DFT results

[r2SCAN+rVV10] SiF2/m-HfO2(-111) (clean surface), adsorbed without dissociation, 0.76/nm² (remark: a bond of the surface opens): shortest bond from adsorbate F to surface Hf = 2.40 Å, shortest bond from adsorbate Si to surface O = 1.60 Å, largest change in Si-F bond length on adsorption = 0.039 Å